{"formula": "Si(NCO)4/α-cristobalite SiO2(101), single-silanol density 4.9 nm⁻²", "case": "adsorbed as the whole molecule, 0.61 per square nanometre", "xc": "r2SCAN+rVV10", "shortest hydrogen bond donated by surface O-H groups, H···O distance [angstrom]": 1.94, "largest Si-N bond length change, adsorbed minus free molecule [angstrom]": -0.014, "largest C-N bond length change, adsorbed minus free molecule [angstrom]": -0.011}
{"formula": "monoclinic (P21/c) HfO2 with Y on 12.5% of the cation sites, Ti on 6.25% of the cation sites and compensating vacancies on 3.12% of the O sites", "case": "stress-free, one quasi-random Hf26Y4Ti2O62 cell", "xc": "DFT (r2SCAN)", "remark": "not checked against measurements", "smallest of the three pseudocubic lattice parameters [angstrom]": 5.161, "intermediate-length cell edge in the pseudocubic setting [angstrom]": 5.205, "maximum pseudocubic lattice parameter [angstrom]": 5.297}
{"formula": "the reaction 1/4 [CuCl]4(g) + 1/2 H2(g) → Cu(s) + HCl(g)", "xc": "ωB97M-V with measured sublimation enthalpies", "remark": "this method missed its lab check", "Δ_rH(298 K) [eV]": 0.03}
{"formula": "transition state of the gas-phase silylation Ti(N(CH3)2)2Cl2 + SiH4 → Ti(N(CH3)2)(SiH3)Cl2 + HN(CH3)2", "case": "singlet pathway", "xc": "ωB97X-D3(BJ)", "magnitude of the imaginary wavenumber [cm-1]": 1415, "additional inter-reactant Ti–H bond distance [angstrom]": 1.90, "Ti–H Mayer BO (additional inter-reactant bond)": 0.23, "total Hirshfeld charge of the reactant 1 fragment [e]": 0.06}